When a neutral native Ge interstitial (Ge(i)) in ordered Ge1.5Si1.5N4 (R3) (28-atom host supercell, chemical potentials taken from the elemental phases) is calculated with PET-OMat-S+D3(BJ) (machine-learned potential), the formation energy E_f is 8.25 eV.
When a neutral Si-on-Pb antisite defect (Si(Pb)) in C2PbSi (R3m) (28-atom supercell, -1% in-plane biaxial strain, (0001)-oriented in the ordered crystal's frame, pure-element reservoirs) is calculated with DFT-PBEsol (remark: doubtful: it includes the strain energy of another functional's geometry), the formation energy E_f is -4.11 eV.
We ran DFT-r2SCAN on a neutral missing Y atom (v(Y)) in yttrium scandium aluminum nitride (YSc3Al2N6) (P3m1) (48-atom host supercell, chemical potentials taken from the elemental phases) and found that its formation energy E_f is 7.78 eV.
When a neutral Te vacancy in ZrSeTe (P3m1) (27-atom cell, from the pure elements) is calculated with optB88-vdW (remark: doubtful: it includes the strain energy of another functional's geometry), the formation energy E_f is 2.35 eV.
We ran PET-MAD-S 1.6+D3(BJ) (machine-learned potential) on a neutral Sb-on-Se antisite defect (Sb(Se)) (next to 3 Sb) in BiSbSe3 (R3m) (referenced to the elemental phases, 35 atoms per supercell, biaxial ε∥ = -0.5% in (0001)) and found that its formation energy E_f is 0.85 eV.
When a neutral Ga-on-Co antisite defect (Ga(Co)) in Heusler Co2GaMn (32-atom host supercell, chemical potentials taken from the elemental phases) is calculated with DFT-PBE, the formation energy E_f is 0.87 eV.
When a neutral missing O atom (v(O)) in dolomite-type B2BaO6Ti (30-atom host supercell, chemical potentials taken from the elemental phases) is calculated with DFT-PBEsol, the formation energy E_f is 5.98 eV.
We ran DFT-PBEsol on a neutral missing Mg atom (v(Mg)) (site 2 of 2) in magnesium cadmium zinc oxide (Mg4CdZnO6) (P2/m) (24-atom host supercell, chemical potentials taken from the elemental phases) and found that its formation energy E_f is 7.61 eV.
We ran PET-MAD-S 1.6 (machine-learned potential) on a neutral missing Se atom (v(Se)) (site 3 of 4) in a sheet of BiSb3Se4Te2 (20-atom host supercell, chemical potentials taken from the elemental phases) and found that its formation energy E_f is 1.52 eV.
We ran PET-OMat-S+D3(BJ) (machine-learned potential) on a neutral S vacancy (site 1 of 7) in W2Mo2SeS7 (Cm) (24-atom cell, from the pure elements) and found that its formation energy E_f is 3.57 eV.
When a neutral missing Sc atom (v(Sc)) (site 3 of 4) in scandium chloride (Sc7Cl10) (C2/m) (chlorine-rich, 51 atoms/cell) is calculated with vdW-DF-C09 (remark: doubtful: it includes the strain energy of another functional's geometry), the formation energy E_f is -3.27 eV.
When a neutral Rh vacancy in CuRh2Se4 (I41/amd) (28-atom cell, from the pure elements) is calculated with DFT-PBEsol, the formation energy E_f is 2.21 eV.
When a neutral missing O atom (v(O)) (next to 1 Ge and 2 Hf) in GeHfO4 (Cmmm) (24-atom host supercell, chemical potentials taken from the elemental phases) is calculated with DFT-PBE (remark: doubtful: it includes the strain energy of another functional's geometry), the formation energy E_f is 4.66 eV.
When a neutral Si vacancy (site 4 of 5) in Pt7PdGeSi7 (Pm) (32-atom cell, from the pure elements) is calculated with rev-vdW-DF2 (remark: doubtful: it includes the strain energy of another functional's geometry), the formation energy E_f is 0.97 eV.
When a neutral missing Hf atom (v(Hf)) in ordered Hf0.5Ti0.5N (P4/mmm) (32-atom host supercell, chemical potentials taken from the elemental phases) is calculated with PET-MAD-S 1.6 (machine-learned potential), the formation energy E_f is 2.85 eV.
We ran PET-OMAD-S (machine-learned potential) on a neutral missing Li atom (v(Li)) in intermetallic LiIrGa2 (I4/mmm) (referenced to the elemental phases, 32 atoms per supercell, biaxial ε∥ = +1.5% in (001)) and found that its formation energy E_f is 0.81 eV.
When a neutral H interstitial in M'-YTaO4 (P2/c) (24-atom cell, from the pure elements) is calculated with RPBE (remark: doubtful: it includes the strain energy of another functional's geometry), the formation energy E_f is 2.51 eV.
When a neutral native S interstitial (S(i)) in SSeW (P-6m2) (24-atom host supercell, chemical potentials taken from the elemental phases) is calculated with DFT (LDA) (remark: doubtful: it includes the strain energy of another functional's geometry), the formation energy E_f is 2.16 eV.
We ran DFT-PBEsol on a neutral missing Cu atom (v(Cu)) (next to 8 Cu and 4 P) in ordered Cu3P0.5As0.5 (P4/mmm) (32-atom host supercell, chemical potentials taken from the elemental phases) and found that its formation energy E_f is 0.37 eV.
When a neutral In-on-Ga antisite defect (In(Ga)) (site 1 of 2) in ordered In0.5Ga0.5Te (P2/m) (24-atom host supercell, chemical potentials taken from the elemental phases) is calculated with SevenNet-l3i5 (machine-learned potential), the formation energy E_f is -0.16 eV.
We ran PET-OMat-S+D3(BJ) (machine-learned potential) on a neutral In-on-Al antisite defect (In(Al)) (site 2 of 3) in ordered In0.4Al0.6As (Cm) (30-atom host supercell, chemical potentials taken from the elemental phases) and found that its formation energy E_f is 0.42 eV.
When a neutral missing Ge atom (v(Ge)) (site 2 of 6) in CGe3Si2 (Cm) (36-atom host supercell, chemical potentials taken from the elemental phases) is calculated with DFT-PBE (remark: doubtful: it includes the strain energy of another functional's geometry), the formation energy E_f is 0.77 eV.
When a neutral missing Ga atom (v(Ga)) (site 3 of 3) in ordered Ga0.5Al0.5P (Pm) (24-atom host supercell, chemical potentials taken from the elemental phases) is calculated with DFT-PBEsol (remark: doubtful), the formation energy E_f is 4.36 eV.
When neutral Li in an interstitial position (Li(i)) in lead tin selenide (PbSnSe2) (R-3m) (28-atom host supercell, chemical potentials taken from the elemental phases) is calculated with r2SCAN+rVV10 (remark: doubtful: it includes the strain energy of another functional's geometry), the formation energy E_f is -0.32 eV.